DFT results

| formula | system | functional | remark | result |
|---|---|---|---|---|
| formation of adsorbed 1,5-cyclooctadiene and H* from cyclo[CH2CH2CH2CHCH2CH2CHCH]* on Ru(0001) | cod: 1,5-cyclooctadiene | r2SCAN+rVV10//rev-vdW-DF2 | the same calculation in rev-vdW-DF2 missed its lab check | forward barrier E_a,fwd, referenced to the adsorbed reactant 0.53 eV |
| reaction Mo((CH3)3CN)2(N(CH3)2)2* → Mo((CH3)3CN)(N(CH3)2)2* + (CH3)3CN* on Mo(110) precovered with 4.6 H per nm² | slab cell with a surface area of 1.75 nm² | r2SCAN+rVV10//rev-vdW-DF2 | the same calculation in rev-vdW-DF2 missed its lab check on clean surfaces' barriers | forward barrier E_a,fwd, referenced to the adsorbed reactant 0.50 eV; saddle-point energy with respect to the gaseous reactant -4.74 eV; change in transition-state energy from the clean surface, with both energies relative to the gas 0.08 eV |
| the reaction POF3* → PF2O* + F* on Ir(111) | - | r2SCAN+rVV10//rev-vdW-DF2 | the same calculation in rev-vdW-DF2 missed its lab check | forward barrier E_a,fwd, referenced to the adsorbed reactant 0.38 eV; saddle-point energy with respect to the gaseous reactant -0.26 eV |
| SiH2OC(CH3)(CHC(CH3)(O))(ads) → SiHOC(CH3)(CHC(CH3)(O))(ads) + H(ads) on Rh(211) | - | optB88-vdW//rev-vdW-DF2 | the same calculation in rev-vdW-DF2 missed its lab check | forward barrier E_a,fwd, referenced to the adsorbed reactant 0.01 eV |